Computed values

CuNiSbS3 (space group P212121) by r2SCAN meta-GGA -> gap slope with pressure -20.8 meV/GPa, calculated gap slope with log volume 1.13 eV, calculated least direct gap slope with log volume 1.13 eV, hydrostatic bulk modulus 54.1 GPa
Ag2SiF8 (space group C2/m) by r2SCAN meta-GGA -> gap slope with pressure -17.3 meV/GPa, calculated gap slope with log volume 0.83 eV, calculated least direct gap slope with log volume 0.90 eV, log moment slope with log volume 0.28, hydrostatic bulk modulus 48.1 GPa
TiAgTeO6 (space group C2/c) by r2SCAN meta-GGA -> gap slope with pressure 5.2 meV/GPa, calculated gap slope with log volume -0.42 eV, calculated least direct gap slope with log volume -1.03 eV, log moment slope with log volume 0.07, hydrostatic bulk modulus 80.6 GPa
anti-K2NiF4-type Bi2Ca4O by r²SCAN+rVV10 -> gap slope with pressure -32.2 meV/GPa, calculated gap slope with log volume 1.64 eV, calculated least direct gap slope with log volume 1.18 eV, hydrostatic bulk modulus 51.1 GPa
Ba3SrZn2W2O12 (space group R3m) by r2SCAN meta-GGA -> gap slope with pressure -12.6 meV/GPa, calculated gap slope with log volume 1.82 eV, hydrostatic bulk modulus 145 GPa
stannite ZnCu2GeS4 by r2SCAN meta-GGA -> gap slope with pressure 50.8 meV/GPa, calculated gap slope with log volume -4.25 eV, calculated least direct gap slope with log volume -4.25 eV, hydrostatic bulk modulus 83.5 GPa
Zn2P2O7 (space group P-1) by r2SCAN meta-GGA -> gap slope with pressure 17.5 meV/GPa, calculated gap slope with log volume -1.09 eV, calculated least direct gap slope with log volume -3.32 eV, hydrostatic bulk modulus 62.3 GPa
LiErSe2 (lithium erbium selenide) (space group R-3m) by r2SCAN meta-GGA (remark: 4f levels left out) -> gap slope with pressure -90.1 meV/GPa, calculated gap slope with log volume 4.03 eV, hydrostatic bulk modulus 44.7 GPa
BaNd2PdO5 (barium neodymium palladium oxide) (space group P4/mbm) by r2SCAN meta-GGA (remark: 4f levels left out) -> gap slope with pressure 23.7 meV/GPa, calculated gap slope with log volume -3.17 eV, calculated least direct gap slope with log volume -2.72 eV, hydrostatic bulk modulus 134 GPa
InTiIrO6 (indium titanium iridium oxide) (space group P42nm) by r2SCAN meta-GGA -> gap slope with pressure -3.0 meV/GPa, calculated gap slope with log volume 0.67 eV, calculated least direct gap slope with log volume 0.17 eV, log moment slope with log volume 0.21, hydrostatic bulk modulus 223 GPa
Ba2InBiO (space group P21/m) by r²SCAN+rVV10 -> gap slope with pressure -60.8 meV/GPa, calculated gap slope with log volume 2.02 eV, calculated least direct gap slope with log volume 1.88 eV, hydrostatic bulk modulus 33.2 GPa
Ga2MgGeN4 (space group I-42m) by r2SCAN meta-GGA -> gap slope with pressure 39.8 meV/GPa, calculated gap slope with log volume -7.20 eV, calculated least direct gap slope with log volume -7.20 eV, hydrostatic bulk modulus 181 GPa